DFT results

CsLaTe2 [#160] by GGA-PBEsol -> me* 0.59 m_e
RhSn2 [#140] by HISS -> calculated energy band gap 0.00 eV; vs experiment: band gap = 0 eV (C16, a metal, no gap)
ZrPd2O6 [#162] by MACE-MPA-0 (machine-learned potential) -> average volume per atom 11.8 Å3/atom
Cs2NaRhF6 [Fm-3m], +1.5% biaxial strain in the (001) plane by PBEsol+DMFT -> maximum long-time d-shell magnetic moment in the paramagnetic phase 0.022 μ_B, largest instantaneous d-shell magnetic moment 0.789 μ_B
Sr4Se2BrCl3 [#8] by r²SCAN -> average volume per atom 31.5 Å3/atom
InAl2NP2 [#44], +3% (001) biaxial strain by GGA-PBEsol -> calculated energy band gap 0.88 eV
Pd3In [Pm-3m] by vdW-DF2 (remark: doubtful) -> Fermi-surface average of vF 3.058 10⁵ m/s
Ta4GaSiN2 [#187] by r²SCAN -> density 13.15 g/cm3, average nearest-neighbor distance 2.329 angstrom, unit cell dimension a 2.982 angstrom, unit-cell parameter c 13.94 angstrom, average distance from the Ta site to its 3 nearest neighbors 2.197 angstrom
InGa3As2Sb2 [#6] by LMBJ -> mh* (harmonic average over directions) 0.132 m_e
ScSnSbTe4 [#160] by optB86b-vdW (remark: doubtful: it includes the strain energy of another functional's geometry) -> E_form -0.56 eV atom⁻¹
LuHTeSe [#6] by HSE06+D3 -> calculated energy band gap 1.65 eV
Ti3NbC [#221] by AM05 -> calculated energy band gap 0.00 eV
Cu3AsSe4 [P-43m], at 0.5 GPa by HSE -> lowest q = 0 optical phonon frequency ν_opt (minus sign if imaginary) 55.42 1/cm
W2MoS6 [#8], +2.4% (001) biaxial strain by PET-OMat-S+D3(BJ) (machine-learned potential) -> average volume per atom 18.3 Å3/atom
beta-cobalt pyroarsenate, at 15 GPa by HISS (remark: doubtful: the cells may be in different spin or electronic states, so their differences needn't come from the stated change) -> calculated energy band gap 5.18 eV
ZrTiAs [#139], at 10 GPa by HSE -> calculated energy band gap 0.00 eV
YRe2Ga2C [#123] by MACE-MPA-0 (machine-learned potential) -> E_form -0.34 eV atom⁻¹
Ti3Ru2Cu [#123] by GGA-PBEsol -> E_form -0.52 eV atom⁻¹
half-Heusler ZrIrSb, -3.6% (001) biaxial strain by LDA -> average volume per atom 19.5 Å3/atom
hafnium(IV) nitride (Hf3N4) [#12] by GGA-PBEsol -> energy per atom referenced to the I-43d structure -16.88 meV per atom
Sr2Lu2Cu2Se3S3 [Cm] by GGA-PBEsol (remark: doubtful) -> static k value 15.8
1T-HfS2 [P-3m1], at 1 GPa by rev-vdW-DF2 -> average volume per atom 21.4 Å3/atom
Mg5Pd [P-62m] by r²SCAN -> mean density of states in a window of roughly ±0.2 eV centred on EF 0.360 states/eV per atom
Sn5C [#187] by HISS -> mean density of states in a window of roughly ±0.4 eV centred on EF 0.194 states/eV per atom
CaLaAsTe [R3m] by GGA-PBEsol -> Debye temperature (elastic) 257.3 K
NbInO2 [#166] by r²SCAN -> density 6.914 g/cm3, average nearest-neighbor distance 2.201 angstrom, unit cell dimension a 3.019 angstrom, unit-cell parameter c 21.89 angstrom, average distance from the Nb site to its 6 nearest neighbors 2.124 angstrom
MgYCo4 [#216] by HSE12s -> magnetic moment 1.21 μB per atom
CaSnF6 [#149], at 4 GPa by HSE -> calculated energy band gap 8.10 eV
AsInO3 [#33] by GGA-PBEsol -> static k value 14.3
bismuth dioxide (BiO2) [#15], +3% axial strain along [001] at fixed cross-section by GGA-PBEsol -> lowest q = 0 optical phonon frequency ν_opt (minus sign if imaginary) 47.29 1/cm, average ε∞ 7.564, static refractive index n(0) averaged over directions 2.750
CsMgAuTe2 [#67] by AM05 -> calculated minimum vertical band gap 2.307 eV
YZn2Ge [P4/mmm] by LDA -> average volume per atom 17.3 Å3/atom